Calculated properties

reaction Rh(CO)* → Rh* + CO* on Rh(111) precovered with 9.9 AlCl per nm², surface cell area 1.01 nm² by harmonic transition-state theory on r²SCAN+rVV10//rev-vdW-DF2 (remark: the same calculation in rev-vdW-DF2 missed its lab check on clean surfaces' barriers; the surface itself rearranges; the layer rearranges into a higher form than its reference, and a lower one may exist; the slab's lower magnetic state isn't used) → log10 of the rate constant of the forward reaction in s⁻¹ at 200 °C 2.2, log10 of the rate constant of the forward reaction in s⁻¹ at 300 °C 4.4, log10 of the rate constant of the forward reaction in s⁻¹ at 400 °C 5.9
gas-phase reaction TaCl5(PMe3) → TaCl5 + PMe3 by a collision-limit estimate on PBE0-D3(BJ) (remark: not checked against measurements) → log10(k∞,max/s⁻¹) at 200 °C 2.7, log10(k∞,max/s⁻¹) at 300 °C 5.4, log10(k∞,max/s⁻¹) at 400 °C 7.2
p(2×2) asymmetric-dimer reconstruction of clean Si(100), surface Si atom (bonded to 3 Si, and to F of the adsorbate; 0.3 Å below the adsorbate-free surface's top heavy atom; one of 2 alike) beside reacted F2 (split into 2 × F (on Si)), surface concentration Γ = 0.85 nm⁻² by r²SCAN on r²SCAN+rVV10 geometries (remark: other products may be lower) → Q_Bader of Si (ground state) 0.85 e, q_Bader(Si) with the core hole (hole charge included) -0.24 e, peak-to-peak variation of the initial-state silicon 2p3/2 shift among like atoms 0.26 eV
O(2×2)/Ru(0001) (θ = 0.25 ML, hcp hollow), reaction TiCl4 → TiCl3* + Cl* (dissociative adsorption), 1.01 nm² surface cell by r²SCAN+rVV10 (remark: the saddle may be that of another motion) → ZPE contribution to the surface reaction barrier Ea, referenced to the adsorbed reactant 0.00 eV, zero-point vibrational energy (ZPVE) correction to the TS energy, relative to the separated reactants 0.01 eV